DFT results

crystal & symmetry & system & theory & remark & result & experiment \\
\hline
trigonal Sn$_3$GeS$_4$Se$_4$ & P$\bar{3}$m1, trigonal & - & vdW-DF & doubtful: the gap is so narrow that the bands may be inverted & hole mass (harmonic mean over directions) 0.674 m_e & - \\
rhombohedral CsPd$_2$O$_3$ & R$\bar{3}$m, rhombohedral & - & GGA-PBEsol & doubtful & hole mass (harmonic mean over directions) 1.026 m_e & - \\
cubic PbZrO$_3$ & Pm$\bar{3}$m, cubic & fixed PbTiO$_3$ cell & GGA-PBE & - & hole mass (harmonic mean over directions) 0.404 m_e & - \\
monoclinic BaSrSb$_4$O$_{12}$ & P2/m, monoclinic & ε$_{biax}$ = -0.75% in the (001) plane & GGA-PBE & doubtful & hole mass (harmonic mean over directions) 5.359 m_e & - \\
monoclinic Al$_4$SiO$_8$ & C2/m, monoclinic & under an applied pressure of 1.5 GPa & r²SCAN & - & hole mass (harmonic mean over directions) 6.026 m_e & - \\
orthorhombic Ba$_2$TiSnO$_6$ & Amm2, orthorhombic & - & GGA-PBEsol & doubtful & hole mass (harmonic mean over directions) 1.116 m_e & - \\
rhombohedral Ge$_3$Si$_3$N$_8$ & R3, rhombohedral & +1% biaxial (0001) strain at constant perpendicular cell length & GGA-PBE & doubtful & hole mass (harmonic mean over directions) 1.447 m_e; energy relative to the unstrained cell 3.482 meV/atom & - \\
tetragonal Sr$_3$HfTi$_2$O$_9$ & P4/mmm, tetragonal & ε$_{biax}$ = +0.5% in the (100) plane & GGA-PBEsol & - & hole mass (harmonic mean over directions) 1.421 m_e; energy relative to the unstrained cell 0.670 meV/atom; mean in-plane stress, positive in tension 1.961 GPa & - \\
monoclinic Zn$_2$Sn$_3$O$_8$ & C2/m, monoclinic & under an applied pressure of 1.5 GPa & GGA-PBEsol & doubtful & hole mass (harmonic mean over directions) 2.442 m_e & - \\
trigonal ZnCdSe$_2$ & P3m1, trigonal & - & r²SCAN & - & hole mass (harmonic mean over directions) 0.315 m_e & - \\
Ba3CaTa2O9 & P-3m1 & - & LDA & - & hole mass (harmonic mean over directions) 1.323 m_e & - \\
tetragonal GeSiO$_4$ & I$\bar{4}$, tetragonal & ε$_{biax}$ = +1.2% in the (110) plane & revTPSS & doubtful & hole mass (harmonic mean over directions) 4.851 m_e & - \\
wurtzite AlSb & - & - & AM05 & - & hole mass (harmonic mean over directions) 0.223 m_e & AlSb (F-43m): hole mass = 0.4 m_e (mean value) \\
HfZrSn2Se8 & C2 & - & GGA-PBE & doubtful & hole mass (harmonic mean over directions) 0.661 m_e & - \\
monoclinic VPO$_5$ & C2/m, monoclinic & +4.5% shear deformation between [010] and [100] & WC & - & hole mass (harmonic mean over directions) 2.448 m_e & - \\
monoclinic HfTi$_3$O$_8$ & Pm, monoclinic & ε$_{biax}$ = -2% in the (001) plane & SCAN & doubtful & hole mass (harmonic mean over directions) 3.760 m_e & - \\
rhombohedral KSbO$_2$ & R$\bar{3}$m, rhombohedral & - & SCAN & doubtful: the gap is so narrow that the bands may be inverted & hole mass (harmonic mean over directions) 1.991 m_e & - \\
monoclinic In$_3$Ga$_2$AlP$_6$ & Cm, monoclinic & uniaxial [100] strain of +1% & GGA-PBEsol & - & hole mass (harmonic mean over directions) 0.193 m_e; energy relative to the unstrained cell 0.834 meV/atom; uniaxial stress, positive in tension 1.224 GPa & - \\
PbZrS3 & P4mm & - & GGA-PBE & doubtful & hole mass (harmonic mean over directions) 0.627 m_e & - \\
tetragonal Sr$_2$HfSnO$_6$ & I4/m, tetragonal & - & LDA & doubtful & hole mass (harmonic mean over directions) 2.063 m_e & - \\
tetragonal ScNbO$_4$ & P$\bar{4}$m2, tetragonal & fixed YNbO$_4$ cell & mBJ & doubtful & hole mass (harmonic mean over directions) 2.132 m_e & - \\
trigonal GaAlN$_2$ & P3m1, trigonal & +4.5% biaxial (0001) strain at constant perpendicular cell length & GGA-PBE & - & hole mass (harmonic mean over directions) 0.546 m_e & - \\
rhombohedral KLiNb$_2$O$_6$ & R3, rhombohedral & - & GGA-PBE & - & hole mass (harmonic mean over directions) 1.685 m_e & - \\
rhombohedral Mg$_2$GeSiO$_6$ & R3, rhombohedral & - & GGA-PBEsol & - & hole mass (harmonic mean over directions) 2.112 m_e & - \\
KZnF3 & Pm-3m & on the lattice of KCdF3 & MS2 & doubtful & hole mass (harmonic mean over directions) 1.486 m_e & - \\
ZrO2 & Pca21 & -2% biaxial strain in the (001) plane & r2SCAN+rVV10 & doubtful & hole mass (harmonic mean over directions) 2.401 m_e & - \\
orthorhombic Sb$_2$Se$_3$ & Pnma, orthorhombic & - & PBEsol+D3(BJ) & - & hole mass (harmonic mean over directions) 0.402 m_e & - \\
tetragonal Mg$_2$GaVP$_4$ & I$\bar{4}$, tetragonal & - & r2SCAN+D3(BJ)-ATM & doubtful: the gap is so narrow that the bands may be inverted & hole mass (harmonic mean over directions) 0.488 m_e & - \\
LuSi2TaO8 & I-4 & -1.2% biaxial strain in the (001) plane & GGA-PBE & - & hole mass (harmonic mean over directions) 1.536 m_e; energy relative to the unstrained cell 4.598 meV/atom; mean in-plane stress, positive in tension -5.949 GPa & - \\
rhombohedral Mg$_2$PBr & R3m, rhombohedral & - & GGA-PBEsol & doubtful & hole mass (harmonic mean over directions) 0.343 m_e & - \\
monoclinic Sc$_2$InAlN$_4$ & P2/m, monoclinic & uniaxial [001] strain of +2.25% & LDA & - & hole mass (harmonic mean over directions) 0.700 m_e & - \\
HfZrSeS$_3$O$_2$ & - & nanosheet, both in-plane lattice constants changed by -2% & GGA-PBEsol & - & hole mass (harmonic mean over directions) 0.300 m_e; energy relative to the unstrained cell 7.482 meV/atom; mean in-plane stress, positive in tension -2.910 N/m & - \\